DFT results

Li3MgNi2O6 (C2/m) by r2SCAN+U -> net magnetization 0.1 μB/atom